First-principles data

Ba$_{2}$PdCuP$_{2}$ (P$\bar{6}$m2) / PET-OMat-S (machine-learned potential) / average volume per atom 24.3 Å³ per atom
MnAl (Cmcm) / HSE / calculated band-gap energy 0.00 eV
Ti$_{2}$VC$_{2}$Si (P6$_{3}$mc) / GGA-PBEsol / lowest Γ-point phonon frequency excluding acoustic modes (imaginary reported as negative) 98.53 cm⁻¹ / ab-plane electron-phonon resistivity at room temperature 25.59 μΩ cm / phonon contribution to the c-axis resistivity at room temperature 41.91 μΩ cm / electron-phonon coupling constant λ 0.521 / mean free path l$_{e}$ of conduction electrons at room temperature 6.579 nm
BeAl$_{2}$Te$_{3}$Se (P1) / GGA-PBEsol / static relative permittivity 10.2